crystal, symmetry, system, functional, calculated energy gap between occupied and unoccupied states [eV]
MgHg5SeTe5, Cm, "Tl at the Hg position (site 4 of 5), doped with 10% thallium", DFT-HSE06, 0.000